{"formula": "Sr2Au3Zn4Al", "sg": "C222, #21", "case": "Ag_{Au} defect (5-fold site), on 1 of 9 sublattice sites", "xc": "N12", "mean density of states in a window of roughly ±0.4 eV centred on E_F [states/eV per atom]": 0.435}